Calculated properties

Crystal	Symmetry	System	Functional	Vacuum work function [eV]	experiment
(101)-oriented CaZn2Si2 surface	I4/mmm, no. 139	-	r2SCAN+rVV10	2.93	-
(101)-oriented Ti2CO surface	I4_1/amd, no. 141	-	r2SCAN meta-GGA	2.07	-
(110)-oriented Ni6AlGe surface	Fm-3m, no. 225	-	r2SCAN meta-GGA	4.31	-
(201)-oriented Sr8Ga7 surface	P2_13, no. 198	-	r2SCAN meta-GGA	2.58	-
(10-12)-oriented La2EuO3 surface	P-3m1, no. 164	-	r2SCAN+rVV10	2.62	-
(213)-oriented V3Mn2Ru surface	P4/mmm, no. 123	-	r2SCAN meta-GGA	3.95	-
MoB3	R-3m	(10-14) surface	DFT (PBEsol)	4.91	-
(130)-oriented Sc3IrO surface	Cmcm, no. 63	-	r2SCAN meta-GGA	3.59	-
Pd13B2	P-1	(011) surface	r2SCAN meta-GGA	4.60	-
(221)-oriented Sc3MgO surface	Pm-3m, no. 221	-	r2SCAN meta-GGA	3.61	-
(010)-oriented ordered Hf0.5Zr1.5S3 surface	C2/m, no. 12	-	r2SCAN+rVV10	4.06	-
(100)-oriented LaPt2Al2 surface	P4/nmm, no. 129	-	r2SCAN meta-GGA	3.89	-
(013)-oriented CaPdCu surface	Imma, no. 74	-	r2SCAN meta-GGA	3.22	-
MnCoAl5	P4/mmm	(102) surface	r2SCAN meta-GGA	4.32	-
(01-15)-oriented Sc3SbTe2 surface	R-3m, no. 166	-	r2SCAN+rVV10	2.99	-
(11-1)-oriented SnTe5 surface	P2/m, no. 10	-	r2SCAN meta-GGA	4.88	-
(001)-oriented BaRh2Sn2 surface	I4/mmm, no. 139	-	DFT (PBEsol)	1.88	-
(011)-oriented B19 VPt surface	-	-	r2SCAN meta-GGA	4.63	-
(110)-oriented Ba3LaIn4 surface	P4/mmm, no. 123	-	r2SCAN meta-GGA	2.99	-
(101)-oriented Ti6Ge5 surface	Ibam, no. 72	-	DFT (PBEsol)	4.09	-
PtAlO2	R-3m	(01-12) surface	r2SCAN meta-GGA	4.76	-
(10-17)-oriented Fe4CoAl2 surface	R-3m, no. 166	-	r2SCAN meta-GGA	4.71	-
(211)-oriented IrZn3 surface	Pm-3m, no. 221	-	r2SCAN meta-GGA	4.46	-
YB4	P4/mbm	(111) surface	r2SCAN meta-GGA	3.14	YB4 (phase not stated): work function 3.45 eV (1890 K, effective work function, approximate, thermionic emission)